First-principles data

DFT (PBE) gives ordered Mg0.6Cd0.4O (space group R-3m, #166) a lattice constant a of 3.140 Å, a lattice constant c of 39.24 Å, a density of 5.617 g/cm³, a mean distance to the nearest neighbour of 2.195 Å and a mean distance from Cd to its 6 nearest neighbours of 2.357 Å.

DFT (PBEsol) predicts that a (11-20) slab of KCaCO3F (about 8 Å thick) has a lattice constant a of 4.432 Å, a lattice constant b of 8.777 Å, a mean distance to the nearest neighbour of 1.764 Å and a height between the outermost atoms of 7.188 Å.

PBE+D3(BJ) gives P_Se (next to 3 Mo) in TaMoS2Se2 (space group P3m1, #156) (1 in 8) a lattice constant a of 3.292 Å, a lattice constant c of 12.17 Å, a mean distance from the doped site to its 3 nearest neighbours of 2.425 Å and a change in volume per atom of -1.336 %.

DFT (PBEsol) predicts that rock-salt ZnO (space group Fm-3m, #225) has a lattice constant a of 4.267 Å, a density of 6.956 g/cm³, a mean distance to the nearest neighbour of 2.134 Å and a shortest distance between two atoms of 2.134 Å. Experimentally, ZnO (Fm-3m) has a = 4.28 Å (rock-salt (NaCl), metastable, retained after pressure release, energy-dispersive X-ray diffraction) and a density of 6.91 g/cm³ (rock salt).

DFT (PBEsol) predicts that ordered Hf0.5Zr0.5O2 (space group P21/m, #11) has a lattice constant a of 6.268 Å, a lattice constant b of 3.571 Å, a lattice constant c of 6.269 Å and a β of the conventional cell of 110.6 °.

DFT (r2SCAN) predicts that Ta6NbC7 (space group R-3m, #166) has a lattice constant a of 3.161 Å and a lattice constant c of 54.19 Å.

PBE+D3(BJ) predicts that Ge_As (site 3 of 8) in As4P (space group Cm, #8) (1 in 24) has a lattice constant a of 13.47 Å, a lattice constant b of 3.708 Å, a lattice constant c of 9.171 Å, a mean distance from the doped site to its 3 nearest neighbours of 2.530 Å and a change in volume per atom of -0.361 %.

PBE+D3(BJ) gives P_S (site 3 of 3) in WMoS3Se (space group P3m1, #156) (3.7% P) a lattice constant a of 3.186 Å, a lattice constant c of 12.15 Å, a mean distance from the doped site to its 3 nearest neighbours of 2.436 Å and a change in volume per atom of -0.510 %.